PBEsol (partly with r2SCAN force constants) + T-matrix and Boltzmann transport run on zinc blende silicon carbide, F at an interstitial site (F(i)), defect charge -1, concentration 1e20 cm⁻³, carrier-phonon scattering not included (remark: the same calculation in r2SCAN missed its lab check on dopants that give free carriers; the defect's scattering is probably a little low; may not be converged in the phonon mesh) finished: lattice thermal conductivity at 300 K (free paths limited by boundaries to 20 nm) = 30.9 W/(m K), lattice thermal conductivity at 300 K (free paths limited by boundaries to 100 nm) = 73.8 W/(m K), lattice thermal conductivity at 300 K (free paths limited by boundaries to 1000 nm) = 152 W/(m K)
r2SCAN + T-matrix and Boltzmann transport run on m-hafnium dioxide, substitutional C impurity at the Hf site (CHf), orientationally averaged, 1×10²⁰ cm⁻³ defects in the -4 charge state, C displaced on relaxation into an interstitial–vacancy-like pair, without phonon–carrier scattering (remark: this method missed its lab check on dopants that give free carriers; the host's anharmonic force constants fit less well than usual) finished: lattice thermal conductivity at 300 K (with only the defect's mass change) = 12.2 W/(m K)
HSE06 (partly with r2SCAN force constants) + T-matrix and Boltzmann transport run on α-gallia, substitutional As impurity at the O site (AsO), q = -1, defect density 1×10²⁰ cm⁻³, without phonon-carrier scattering, orientational average (remark: the same calculation in r2SCAN missed its lab check on dopants that give free carriers; the defect's scattering is probably a little low) finished: lattice thermal conductivity at 300 K (free paths limited by boundaries to 20 nm) = 4.66 W/(m K), lattice thermal conductivity at 300 K (free paths limited by boundaries to 100 nm) = 6.32 W/(m K), lattice thermal conductivity at 300 K (free paths limited by boundaries to 1000 nm) = 8.55 W/(m K)
PBEsol (partly with r2SCAN force constants) + T-matrix and Boltzmann transport run on beta-Si3N4 [P63/m], Be on Si's site, charge -2, no free-carrier scattering, averaged over directions (remark: the same calculation in r2SCAN missed its lab check on dopants that give free carriers; the defect's scattering is probably a little low; the change in the bonds probably reaches beyond the atoms calculated; this method makes the pure crystal's conductivity far too high) finished: lattice thermal conductivity at 300 K (1e17 defects/cm³) = 163 W/(m K), lattice thermal conductivity at 300 K (1e18 defects/cm³) = 162 W/(m K), lattice thermal conductivity at 300 K (1e19 defects/cm³) = 158 W/(m K), lattice thermal conductivity at 300 K (1e20 defects/cm³) = 130 W/(m K), lattice thermal conductivity at 300 K (1e21 defects/cm³) = 69.6 W/(m K)